First-principles data

According to r2SCAN, Sr3AuPO2 (Cmme, #67) has a volumetric mass density of 5.72 g/cm^3, a formation energy with respect to competing phases of 223 meV/atom and an E_coh of 4.48 eV per atom.
At the r2SCAN level, Mo2O3 (R-3c, #167) shows a volumetric mass density of 7.62 g/cm^3, an E_coh of 5.83 eV per atom and a density of states at the Fermi level of 0.125 per eV per atom.